DFT results

crystal  symmetry  system  method  remark  result
YInSc<sub>5</sub>N<sub>7</sub>  Cm, #8  -  PET-OMAD-S (machine-learned potential)  -  volume 11.8 Å³/atom
calcite-type AlBO3  R-3c  -  r²SCAN  -  lowest optical phonon at the zone centre (negative if imaginary) 325.5 cm⁻¹
MnFe<sub>2</sub>Pd<sub>4</sub>Ni<sub>5</sub>  Pmm2, #25  (001)-plane biaxial strain: -2%  GGA-PBEsol  -  magnetic moment 1.19 μB/atom
HfSnO<sub>4</sub>  Pmmn, #59  -  GGA-PBEsol  -  volume 11.1 Å³/atom
SrCaPt<sub>3</sub>O<sub>8</sub>  R3m, #160  -  GGA-PBEsol  -  hole mass (harmonic mean over directions) 2.596 m_e
SnGeSeTe  R3m, #160  -  optB88-vdW  -  electron effective mass 0.25 m_e
CoAg<sub>3</sub>Cu<sub>2</sub>  P4mm, #99  -  GGA-PBE  -  density of states within about 0.2 eV of the Fermi level 0.735 states/eV per atom; spin polarisation near the Fermi level -58.07 %; largest spin moment on one atom 1.657 μB
TaW<sub>6</sub>Mo  P2/m, #10  (001)-plane biaxial strain: -1%  GGA-PBEsol  -  lattice constant a 2.715 Å; lattice constant b 4.432 Å; lattice constant c 10.48 Å; density 18.24 g/cm³; mean distance to the nearest neighbour 2.715 Å; shortest distance from Ta to its first shell of neighbours 2.715 Å
InGaPSb  Pm  -  PET-OMAD-S (machine-learned potential)  -  volume 26.7 Å³/atom
cubic K<sub>2</sub>Sn<sub>2</sub>O<sub>3</sub>  -  (111)-plane biaxial strain: +0.8%  GGA-PBEsol  doubtful  electron effective mass 0.61 m_e
ZrOSe  F-43m  -  rSCAN  -  computed band gap 1.24 eV
rock-salt LaP  Fm-3m  -1.5% biaxial strain in the (001) plane  GGA-PBEsol  -  energy relative to the unstrained cell 8.104 meV/atom; mean in-plane stress, positive in tension -3.264 GPa
Mn<sub>2</sub>ZnHgSb<sub>4</sub>  P-3m1, #164  -  MACE-MPA-0 (machine-learned potential)  not the ground state  shear modulus (Hill average) 10.80 GPa; Young's modulus (Hill average) 29.81 GPa; elastic constant C11 53.26 GPa; elastic constant C12 40.40 GPa; elastic constant C13 28.48 GPa; elastic constant C33 70.76 GPa
Ge3Si3N8  P-6  -  r²SCAN  -  lattice constant a 7.824 Å; lattice constant c 2.991 Å; density 4.338 g/cm³; mean distance to the nearest neighbour 1.761 Å
Al<sub>2</sub>AsSb  P-4m2, #115  -  PBEsol+D3(BJ)+SOC  -  hole mass (harmonic mean over directions) 0.164 m_e
Pb<sub>2</sub>TiSnO<sub>6</sub>  P4mm, #99  under uniaxial strain of -0.5% in the [001] direction  GGA-PBEsol  -  volume 13.0 Å³/atom